Calculated properties

compound & case & theory & remark & result \\
\hline
HBr-covered tetragonal SrTiO$_3$(001), TiO$_2$-terminated, at 0.8 HBr per nm², starting from the bare surface & reaction HBr(g) → HBr(surface, split or whole), A = 1.21 nm² per surface cell & r2SCAN+rVV10 & not checked against measurements & ΔE$_r$ averaged over coverage from 0 to this value -2.00 eV \\
initially bare rutile GeO2(110), after replacing 2.8 O per nm² by 2 Cl each & reaction O(surface) + 2 HCl(g) → 2 Cl(surface) + H2O(g), 1.07 nm² cell & rev-vdW-DF2//r2SCAN+rVV10 & not checked against measurements; sensitive to the slab's thickness & ΔE$_r$ averaged over coverage from 0 to this value -0.95 eV; coverage-averaged reaction energy, 1.9 nm⁻² → this coverage -0.70 eV \\
Cl-covered Ir(100) at a coverage of 3.4 Cl atoms/nm², starting from the clean surface & reaction HCl(g) → Cl(surface) + 1/2 H2(g), A = 1.18 nm² per surface cell & r2SCAN+rVV10 & this method missed its lab check & ΔE$_r$ averaged over coverage from 0 to this value -1.38 eV \\
initially bare 4H-SiC(11-20), after adsorbing 7.5 O per nm² & reaction O(g) → O(surface), 1.07 nm² cell & HSE06//r2SCAN+rVV10 & r2SCAN+rVV10 missed its lab check on metals; a rebuilt layer, which a real surface needn't reach & ΔE$_r$ averaged over coverage from 0 to this value -6.98 eV \\
rearranged form of bare monoclinic ZrO2(001), after replacing 2.8 O per nm² by 2 Cl each & reaction O(surface) + 2 HCl(g) → 2 Cl(surface) + H2O(g), 1.07 nm² cell & rev-vdW-DF2//r2SCAN+rVV10 & not checked against measurements; a rebuilt layer, which a real surface needn't reach & ΔE$_r$ averaged over coverage from 0 to this value -1.71 eV; coverage-averaged reaction energy, 0.9 nm⁻² → this coverage -1.22 eV \\
Si(111) slab with I surface coverage of 7.8 atoms per square nanometre, built from the bare (2×2) surface with adatoms and rest atoms & reaction 1/2 I2(g) → I(surface), A = 1.53 nm² per surface cell & rev-vdW-DF2//r2SCAN+rVV10 & r2SCAN+rVV10 missed its lab check on metals; a rebuilt layer, which a real surface needn't reach & ΔE$_r$ averaged over coverage from 0 to this value -1.56 eV; coverage-averaged reaction energy, 5.2 nm⁻² → this coverage -1.04 eV \\
ZrN(100) slab, initially bare, with Cl surface coverage of 7.2 atoms per square nanometre & reaction 1/2 Cl2(g) → Cl(surface), A = 0.84 nm² per surface cell & r2SCAN+rVV10 & not checked against measurements & ΔE$_r$ averaged over coverage from 0 to this value -3.09 eV; coverage-averaged reaction energy, 4.8 nm⁻² → this coverage -2.68 eV \\
GaN(0001), with OH on three in four of the top Ga atoms and H2O on the rest, after replacing 8.6 OH per nm² by Br & reaction OH(surface) + HBr(g) → Br(surface) + H2O(g), 1.05 nm² cell & r2SCAN+rVV10 & not checked against measurements; a rebuilt layer, which a real surface needn't reach; the polar slab has an unscreened field; the starting surface has a lower form & ΔE$_r$ averaged over coverage from 0 to this value -0.34 eV; coverage-averaged reaction energy, 5.7 nm⁻² → this coverage 0.21 eV \\